Computed values

A Ga atom (neighbours O at 1.79, 1.83, 1.84 and 1.86 Å; nearest metal Ga at 2.71 Å; 2.2 Å from the defect) at an O vacancy (charge +2; the missing O was bonded to 1 In and 2 Ga; nearest metals Ga at 2.2 Å, Ga at 2.4 Å, Ga at 2.8 Å, Ga at 2.8 Å and In at 2.9 Å) in amorphous indium gallium oxide with an atomic In:Ga ratio of 1:5 was studied in HSE06 on r²SCAN geometries (remark: such values missed their lab check; a learned potential made the glass), where its ⁷¹Ga quadrupolar coupling constant C_Q equals -12.8 MHz and its EFG asymmetry parameter η equals 0.84.